DFT results

[LAK on r2SCAN geometries] non-crystalline InGaZnO4 formed by cooling at 270 kelvin per picosecond, metal with a share of the trapped electrons at an O vacancy holding one H (charge -1; with two electrons trapped on metals) (remark: such values missed their lab check; a learned potential made the glass; most sites may ionize in a larger cell; some sites include a lasting rearrangement of the glass; most sites are probably less stable than at charge +1): size of the quadrupole coupling C_Q of ⁷¹Ga (mean over 4 sites where that is Ga) = 20.5 MHz, size of the quadrupole coupling C_Q of ⁷¹Ga (lowest of 4 sites where that is Ga) = 18.1 MHz, size of the quadrupole coupling C_Q of ⁷¹Ga (highest of 4 sites where that is Ga) = 24.5 MHz, scatter (1σ) of the size of the quadrupole coupling C_Q of ⁷¹Ga (over 4 sites where that is Ga) = 2.9 MHz